| Formula | Symmetry | Case | Method | Remark | Enthalpy difference with respect to the R32 structure [meV per atom] |
|---|---|---|---|---|---|
| hexagonal yttrium orthoaluminate | P6₃/mmc, no. 194 | at 4 GPa | DFT (LDA) | doubtful: it includes the strain energy of another functional's geometry | -131.2 |